{"formula": "IrLaGe2", "case": "(001) surface slab, t ≈ 9 Å, outermost Ir atoms replaced with Ni", "xc": "BEEF-vdW", "density of states within about 0.2 eV of the Fermi level [states/eV per atom]": 0.549}
{"formula": "tetragonal NiCoMn2", "sg": "I-4m2", "case": "(100) surface, 3.5-Å-thick slab", "xc": "r²SCAN", "density of states within about 0.2 eV of the Fermi level [states/eV per atom]": 0.419, "spin polarisation near the Fermi level [%]": -38.06, "largest spin moment on one atom [μB]": 4.121}
{"formula": "rhombohedral Y5N", "sg": "R-3m", "case": "(11-20) surface, 5.2-Å-thick slab", "xc": "GGA-PBEsol", "density of states within about 0.2 eV of the Fermi level [states/eV per atom]": 1.718}
{"formula": "trigonal Sn2TaTi3", "sg": "P-3m1", "xc": "r2SCAN+SOC", "density of states within about 0.2 eV of the Fermi level [states/eV per atom]": 0.715}
{"formula": "trigonal ZnPt2Ge2", "sg": "P-3m1", "case": "(11-20) surface, 8.6-Å-thick slab", "xc": "HSE06", "density of states within about 0.2 eV of the Fermi level [states/eV per atom]": 0.218}
{"formula": "monoclinic Zn6Pd5", "sg": "C2/m", "case": "(110) surface, 10.5-Å-thick slab", "xc": "r2SCAN+D3(BJ)", "density of states within about 0.2 eV of the Fermi level [states/eV per atom]": 0.312}
{"formula": "Cr8Ru5", "sg": "R-3m", "case": "(10-11) surface, 11.8 Å film", "xc": "r²SCAN", "density of states within about 0.2 eV of the Fermi level [states/eV per atom]": 1.072}
{"formula": "tetragonal SnRuCa", "sg": "P4/nmm", "xc": "HISS", "density of states within about 0.2 eV of the Fermi level [states/eV per atom]": 0.205}